Simulation summary

* tetragonal MnPt (001) on a cubic ZnTe (100) substrate: r2SCAN+rVV10 with HSE06 band edges (remark: this method failed a lab check: a barrier's change between two metals on one substrate) Schottky barrier height for electrons 1.61 eV, Schottky barrier height for holes 0.427 eV
* Pnma Fe3C(010) on F-43m SiC(110), fit 2: r2SCAN+rVV10 with HSE06 band edges (remark: this method failed a lab check: a barrier's change between two metals on one substrate) Schottky barrier height for electrons 0.672 eV, Schottky barrier height for holes 1.55 eV
* cubic Ag (111) on a monoclinic MgWO4 (010) substrate: r2SCAN+rVV10 with HSE06 band edges (remark: this method failed a lab check: a barrier's change between two metals on one substrate) Schottky barrier height for electrons 0.816 eV, Schottky barrier height for holes 4.00 eV
* hexagonal Sr (10-10) on a monoclinic Lu2Si2O7 (110) substrate: r2SCAN+rVV10 with HSE06 band edges (remark: this method failed a lab check: a barrier's change between two metals on one substrate) Schottky barrier height for electrons 1.06 eV, Schottky barrier height for holes 5.66 eV
* Fd-3m LaPt2(100) on F-43m InP(100): r2SCAN+rVV10 with HSE06 band edges (remark: this method failed a lab check: a barrier's change between two metals on one substrate) Schottky barrier height for electrons 0.296 eV, Schottky barrier height for holes 1.09 eV
* cubic Fe3Si (100) on a tetragonal PbTiO3 (100) substrate: r2SCAN+rVV10 with HSE06 band edges (remark: this method failed a lab check: a barrier's change between two metals on one substrate) Schottky barrier height for electrons 0.878 eV, Schottky barrier height for holes 1.98 eV
* orthorhombic Ti9Se2 (010) on a cubic SrSe (100) substrate: r2SCAN+rVV10 with HSE06 band edges (remark: this method failed a lab check: a barrier's change between two metals on one substrate) Schottky barrier height for electrons 0.595 eV, Schottky barrier height for holes 2.35 eV
* cubic PrH2 (111) on a trigonal MgBr2 (0001) substrate, fit 2: r2SCAN+rVV10 with HSE06 band edges (remark: this method failed a lab check: a barrier's change between two metals on one substrate; 4f levels left out) Schottky barrier height for electrons 0.153 eV, Schottky barrier height for holes 5.31 eV
* tetragonal Pt2Si (112) on a cubic ZrOS (110) substrate: r2SCAN+rVV10 with HSE06 band edges (remark: this method failed a lab check: a barrier's change between two metals on one substrate) Schottky barrier height for electrons 1.11 eV, Schottky barrier height for holes 2.37 eV
* Pm-3m ZrRu(100) on Pmn21 Cu2MgSiSe4(010): r2SCAN+rVV10 with HSE06 band edges (remark: this method failed a lab check: a barrier's change between two metals on one substrate) Schottky barrier height for electrons 1.13 eV, Schottky barrier height for holes 0.986 eV
* cubic Au (110) on a hexagonal SrP (10-10) substrate: r2SCAN+rVV10 with HSE06 band edges (remark: this method failed a lab check: a barrier's change between two metals on one substrate) Schottky barrier height for electrons 0.815 eV, Schottky barrier height for holes 0.321 eV
* monolayer SnS2 on Ti(0001): r2SCAN+rVV10 with HSE06 band edges (remark: the sheet didn't stay whole; this method failed a lab check: a barrier's change between two contacts, against spectra) Schottky barrier height for electrons 1.10 eV, Schottky barrier height for holes 1.36 eV